Computed values

When the point defect Sb_Ge in titanite-type CaGe₂O₅ (C2/c) (at (0, 0, 0), Wyckoff 4a) is calculated with DD-RSH-CAM, the (1+/1-) CTL above the VBM is 5.76 eV and the (1+/1-) CTL below the CBM is 0.61 eV.

We ran r²SCAN with HSE06 band edges on interstitial O in AgInW2O8 (P2/c) (remark: further charges may be stable) and found that its (2+/0) CTL above the VBM is 0.61 eV, its (2+/0) CTL below the CBM is 2.91 eV, its (0/2-) CTL above the VBM is 2.04 eV and its (0/2-) CTL below the CBM is 1.48 eV.

When the point defect Hᵢ in Ti₂ZrPb₃O₉ (Pmm2) is calculated with HSE06 (remark: further charges may be stable), the (1+/1-) CTL above the VBM is 2.91 eV and the (1+/1-) CTL below the CBM is 0.48 eV.

We ran r²SCAN+rVV10 with HSE06 band edges on F on Se's site in beta-SnSe (Cmcm) (remark: By its imaginary polar vibration the perfect crystal would distort at 0 K, and these numbers are for the undistorted form) and found that its (1+/0) CTL above the VBM is 0.48 eV and its (1+/0) CTL below the CBM is 0.00 eV.

We ran r²SCAN+rVV10 with HSE06 band edges on Sb vacancy in GeSb2Te4 (R3m) (site 3a at 0 0 0.24) (remark: Its formation energy is below zero at every Fermi level, so either the crystal takes up this defect in bulk, or a competing phase that would limit it isn't listed) and found that its (0/1-) CTL above the VBM is 0.00 eV, its (0/1-) CTL below the CBM is 0.40 eV, its (1-/2-) CTL above the VBM is 0.00 eV, its (1-/2-) CTL below the CBM is 0.40 eV, its (2-/3-) CTL above the VBM is 0.01 eV and its (2-/3-) CTL below the CBM is 0.39 eV.

We ran r²SCAN with HSE06 band edges on the point defect Vac_La in weberite-type TaLa₃O₇ (at (0, 0, 0), Wyckoff 4a) (remark: By its imaginary polar vibration the perfect crystal would distort at 0 K, and these numbers are for the undistorted form) and found that its (3+/2+) CTL above the VBM is 0.67 eV and its (3+/2+) CTL below the CBM is 4.33 eV.

We ran r²SCAN+rVV10 with HSE06 band edges on the point defect N_Se in SnBeAg₂Se₄ (I4̄2m) and found that its (0/1-) CTL above the VBM is 0.05 eV and its (0/1-) CTL below the CBM is 0.67 eV.

We ran r2SCAN on Mg on Ga's site next to interstitial H in zinc-blende GaAs (F-43m) and found that its (0/2-) CTL above the VBM is 1.05 eV.